crystal, case, theory, remark, ionization potential [eV]
Bi4Se3Te3, ultrathin sheet, HSE, -, 6.06
Sb2S3, "ultrathin sheet, +4.8% uniaxial strain along a shortest lattice vector", HSE06@PBE, -, 6.06
InBi2SbSe6, ultrathin sheet, PBEsol+D3(BJ), doubtful, 5.80
PtPbSe4, ultrathin sheet, HSE, -, 5.92
InSe, "ultrathin sheet, -1.5% biaxial strain in its plane", PW91, -, 6.08
MnCl2, "ultrathin sheet, on the lattice of CoCl2", rVV10, -, 6.30
GeSc2Te4, ultrathin sheet, GGA-PBEsol, -, 5.30
WSSe, ultrathin sheet, GGA-PBE, doubtful, 5.05